formula & case & method & minimum I-Zr distance between adsorbate I and surface Zr [angstrom] & largest change in C-H bond length on adsorption [angstrom] & largest change in I-C bond length on adsorption [angstrom] & largest Δd(C-C) on adsorption [angstrom] \\
\hline
EtI adsorbed on hydroxylated monoclinic ZrO2(-111), with 4.5 bridging OH per nm² & adsorbed without dissociation, 0.75/nm² & r2SCAN+rVV10 & 3.24 & 0.003 & 0.001 & 0.000 \\